First-principles data

## w-Al<sub>0.67</sub>Sc<sub>0.33</sub>N with 6.25% Ge and 2.08% compensating vacancies on the cation sublattice, zero external stress, random alloy modelled by one Al<sub>28</sub>Sc<sub>16</sub>Ge<sub>3</sub>N<sub>48</sub> SQS
r²SCAN+rVV10 results
mean Born effective charge of N (perpendicular to c): -2.75 e
mean Born effective charge of N (along c): -2.91 e

## wurtzite AlN with Ca on 16.7% of the cation sites and Hf on 16.7% of the cation sites, (0001) film at -3% biaxial strain, one quasi-random Al32Ca8Hf8N48 cell
r²SCAN+rVV10 results
mean Born effective charge of N (perpendicular to c): -2.70 e
mean Born effective charge of N (along c): -2.80 e

## gallium- and lutetium-codoped wurtzite AlN, with 16.7% and 16.7% of cation sites occupied, respectively, zero external stress, random alloy modelled by one Al<sub>32</sub>Ga<sub>8</sub>Lu<sub>8</sub>N<sub>48</sub> SQS
r²SCAN+rVV10 results
mean Born effective charge of N (perpendicular to c): -2.64 e
mean Born effective charge of N (along c): -2.79 e

## wurtzite Al0.75Sc0.25N with B on 8.33% of the cation sites, (0001) film at 0% biaxial strain, one quasi-random Al32Sc12B4N48 cell
r²SCAN+rVV10 results
mean Born effective charge of N (perpendicular to c): -2.69 e
mean Born effective charge of N (along c): -2.87 e

## La-doped wurtzite Al<sub>0.67</sub>Sc<sub>0.33</sub>N with La on 2.08% of cation sites, zero external stress, random alloy modelled by one Al<sub>31</sub>Sc<sub>16</sub>LaN<sub>48</sub> SQS
r²SCAN+rVV10 results
mean Born effective charge of N (perpendicular to c): -2.79 e
mean Born effective charge of N (along c): -2.95 e

## wurtzite AlN with Ca on 8.33% of the cation sites and Si on 8.33% of the cation sites, (0001) film at +1% biaxial strain, one quasi-random Al40Ca4Si4N48 cell
r²SCAN+rVV10 results
mean Born effective charge of N (perpendicular to c): -2.57 e
mean Born effective charge of N (along c): -2.71 e

## wurtzite AlN with Mg on 25% of the cation sites and Si on 25% of the cation sites, stress-free, one quasi-random Al24Mg12Si12N48 cell
r²SCAN+rVV10 results
mean Born effective charge of N (perpendicular to c): -2.51 e
mean Born effective charge of N (along c): -2.64 e

## Lu-doped wurtzite Al<sub>0.67</sub>Sc<sub>0.33</sub>N with Lu on 4.17% of cation sites, zero external stress, random alloy modelled by one Al<sub>30</sub>Sc<sub>16</sub>Lu<sub>2</sub>N<sub>48</sub> SQS
r²SCAN+rVV10 results
mean Born effective charge of N (perpendicular to c): -2.78 e
mean Born effective charge of N (along c): -2.94 e

## magnesium- and silicon-codoped wurtzite AlN, with 16.7% and 16.7% of cation sites occupied, respectively, (0001) film, ε<sub>xx</sub> = ε<sub>yy</sub> = +2%, single SQS cell (Al<sub>32</sub>Mg<sub>8</sub>Si<sub>8</sub>N<sub>48</sub>)
r²SCAN+rVV10 results
mean Born effective charge of N (perpendicular to c): -2.53 e
mean Born effective charge of N (along c): -2.68 e

## calcium- and titanium-codoped wurtzite AlN, with 8.33% and 8.33% of cation sites occupied, respectively, zero external stress, random alloy modelled by one Al<sub>40</sub>Ca<sub>4</sub>Ti<sub>4</sub>N<sub>48</sub> SQS
r²SCAN+rVV10 results
mean Born effective charge of N (perpendicular to c): -2.63 e
mean Born effective charge of N (along c): -2.80 e

## wurtzite Al<sub>0.67</sub>Sc<sub>0.33</sub>N alloyed with Ca at 4.17% of the metal sites and O at 4.17% of the non-metal sites, zero external stress, random alloy modelled by one Al<sub>30</sub>Sc<sub>16</sub>Ca<sub>2</sub>N<sub>46</sub>O<sub>2</sub> SQS
r²SCAN+rVV10 results
mean Born effective charge of N (perpendicular to c): -2.77 e
mean Born effective charge of N (along c): -2.93 e
mean Born effective charge of O (perpendicular to c): -2.30 e
mean Born effective charge of O (along c): -2.54 e

## magnesium- and tantalum-codoped wurtzite AlN, with 25% and 12.5% of cation sites occupied, respectively, (0001) film, ε<sub>xx</sub> = ε<sub>yy</sub> = 0%, single SQS cell (Al<sub>30</sub>Mg<sub>12</sub>Ta<sub>6</sub>N<sub>48</sub>)
r²SCAN+rVV10 results
mean Born effective charge of N (perpendicular to c): -2.57 e
mean Born effective charge of N (along c): -2.77 e

## Al-doped wurtzite Ga<sub>0.75</sub>Sc<sub>0.25</sub>N with Al on 33.3% of cation sites, zero external stress, random alloy modelled by one Ga<sub>20</sub>Al<sub>16</sub>Sc<sub>12</sub>N<sub>48</sub> SQS
r²SCAN+rVV10 results
mean Born effective charge of N (perpendicular to c): -2.74 e
mean Born effective charge of N (along c): -2.89 e

## wurtzite Al<sub>0.67</sub>Sc<sub>0.33</sub>N alloyed with Mg at 4.17% of the metal sites and O at 4.17% of the non-metal sites, zero external stress, random alloy modelled by one Al<sub>30</sub>Sc<sub>16</sub>Mg<sub>2</sub>N<sub>46</sub>O<sub>2</sub> SQS
r²SCAN+rVV10 results
mean Born effective charge of N (perpendicular to c): -2.75 e
mean Born effective charge of N (along c): -2.92 e
mean Born effective charge of O (perpendicular to c): -2.25 e
mean Born effective charge of O (along c): -2.54 e

## vacancy-compensated Mg-doped wurtzite Al<sub>0.75</sub>Sc<sub>0.25</sub>N (Mg on 12.5% of cation sites, vacancies on 4.17% of N sites), zero external stress, random alloy modelled by one Al<sub>30</sub>Sc<sub>12</sub>Mg<sub>6</sub>N<sub>46</sub> SQS
r²SCAN+rVV10 results
mean Born effective charge of N (perpendicular to c): -2.69 e
mean Born effective charge of N (along c): -2.85 e

## calcium- and silicon-codoped wurtzite GaN, with 4.17% and 4.17% of cation sites occupied, respectively, zero external stress, random alloy modelled by one Ga<sub>44</sub>Ca<sub>2</sub>Si<sub>2</sub>N<sub>48</sub> SQS
r²SCAN+rVV10 results
mean Born effective charge of N (perpendicular to c): -2.64 e
mean Born effective charge of N (along c): -2.77 e

## wurtzite AlN with Zn on 16.7% of the cation sites and Hf on 16.7% of the cation sites, (0001) film at 0% biaxial strain, one quasi-random Al32Zn8Hf8N48 cell
r²SCAN+rVV10 results
mean Born effective charge of N (perpendicular to c): -2.66 e
mean Born effective charge of N (along c): -2.85 e

## Y-doped wurtzite Ga<sub>0.75</sub>Sc<sub>0.25</sub>N with Y on 8.33% of cation sites, zero external stress, random alloy modelled by one Ga<sub>32</sub>Sc<sub>12</sub>Y<sub>4</sub>N<sub>48</sub> SQS
r²SCAN+rVV10 results
mean Born effective charge of N (perpendicular to c): -2.84 e
mean Born effective charge of N (along c): -2.99 e

## magnesium- and titanium-codoped wurtzite GaN, with 16.7% and 16.7% of cation sites occupied, respectively, zero external stress, random alloy modelled by one Ga<sub>32</sub>Mg<sub>8</sub>Ti<sub>8</sub>N<sub>48</sub> SQS
r²SCAN+rVV10 results
mean Born effective charge of N (perpendicular to c): -2.72 e
mean Born effective charge of N (along c): -2.87 e

## calcium- and tantalum-codoped wurtzite AlN, with 25% and 12.5% of cation sites occupied, respectively, zero external stress, random alloy modelled by one Al<sub>30</sub>Ca<sub>12</sub>Ta<sub>6</sub>N<sub>48</sub> SQS
r²SCAN+rVV10 results
mean Born effective charge of N (perpendicular to c): -2.70 e
mean Born effective charge of N (along c): -2.81 e

## wurtzite GaN with Mg on 12.5% of the cation sites and Ge on 12.5% of the cation sites, stress-free, one quasi-random Ga36Mg6Ge6N48 cell
r²SCAN+rVV10 results
mean Born effective charge of N (perpendicular to c): -2.60 e
mean Born effective charge of N (along c): -2.72 e

## La-doped wurtzite Al<sub>0.75</sub>Sc<sub>0.25</sub>N with La on 16.7% of cation sites, (0001) film, ε<sub>xx</sub> = ε<sub>yy</sub> = -1%, single SQS cell (Al<sub>28</sub>Sc<sub>12</sub>La<sub>8</sub>N<sub>48</sub>)
r²SCAN+rVV10 results
mean Born effective charge of N (perpendicular to c): -2.98 e
mean Born effective charge of N (along c): -3.08 e

## wurtzite AlN with Mg on 8.33% of the cation sites and Zr on 8.33% of the cation sites, (0001) film at +1% biaxial strain, one quasi-random Al40Mg4Zr4N48 cell
r²SCAN+rVV10 results
mean Born effective charge of N (perpendicular to c): -2.61 e
mean Born effective charge of N (along c): -2.81 e

## calcium- and titanium-codoped wurtzite AlN, with 25% and 25% of cation sites occupied, respectively, zero external stress, random alloy modelled by one Al<sub>24</sub>Ca<sub>12</sub>Ti<sub>12</sub>N<sub>48</sub> SQS
r²SCAN+rVV10 results
mean Born effective charge of N (perpendicular to c): -2.79 e
mean Born effective charge of N (along c): -2.86 e

## wurtzite GaN with Ca on 4.17% of the cation sites and Hf on 4.17% of the cation sites, stress-free, one quasi-random Ga44Ca2Hf2N48 cell
r²SCAN+rVV10 results
mean Born effective charge of N (perpendicular to c): -2.67 e
mean Born effective charge of N (along c): -2.82 e

## wurtzite AlN with Mg on 25% of the cation sites and W on 8.33% of the cation sites, stress-free, one quasi-random Al32Mg12W4N48 cell
r²SCAN+rVV10 results
mean Born effective charge of N (perpendicular to c): -2.50 e
mean Born effective charge of N (along c): -2.70 e

## indium- and yttrium-codoped wurtzite AlN, with 12.5% and 12.5% of cation sites occupied, respectively, zero external stress, random alloy modelled by one Al<sub>36</sub>In<sub>6</sub>Y<sub>6</sub>N<sub>48</sub> SQS
r²SCAN+rVV10 results
mean Born effective charge of N (perpendicular to c): -2.67 e
mean Born effective charge of N (along c): -2.82 e

## w-Al<sub>0.75</sub>Sc<sub>0.25</sub>N with 18.8% Hf and 6.25% compensating vacancies on the cation sublattice, zero external stress, random alloy modelled by one Al<sub>24</sub>Sc<sub>12</sub>Hf<sub>9</sub>N<sub>48</sub> SQS
r²SCAN+rVV10 results
mean Born effective charge of N (perpendicular to c): -2.84 e
mean Born effective charge of N (along c): -3.28 e

## wurtzite GaN with Sr on 25% of the cation sites and Ge on 25% of the cation sites, stress-free, one quasi-random Ga24Sr12Ge12N48 cell
r²SCAN+rVV10 results
remark: the gap is narrow, which makes responses unsure
mean Born effective charge of N (perpendicular to c): -2.75 e
mean Born effective charge of N (along c): -2.79 e

## calcium- and silicon-codoped wurtzite GaN, with 12.5% and 12.5% of cation sites occupied, respectively, zero external stress, random alloy modelled by one Ga<sub>36</sub>Ca<sub>6</sub>Si<sub>6</sub>N<sub>48</sub> SQS
r²SCAN+rVV10 results
mean Born effective charge of N (perpendicular to c): -2.67 e
mean Born effective charge of N (along c): -2.76 e

## w-Al<sub>0.75</sub>Sc<sub>0.25</sub>N with 6.25% Zr and 2.08% compensating vacancies on the cation sublattice, zero external stress, random alloy modelled by one Al<sub>32</sub>Sc<sub>12</sub>Zr<sub>3</sub>N<sub>48</sub> SQS
r²SCAN+rVV10 results
mean Born effective charge of N (perpendicular to c): -2.76 e
mean Born effective charge of N (along c): -2.97 e

## indium- and lanthanum-codoped wurtzite AlN, with 12.5% and 12.5% of cation sites occupied, respectively, zero external stress, random alloy modelled by one Al<sub>36</sub>In<sub>6</sub>La<sub>6</sub>N<sub>48</sub> SQS
r²SCAN+rVV10 results
mean Born effective charge of N (perpendicular to c): -2.77 e
mean Born effective charge of N (along c): -2.91 e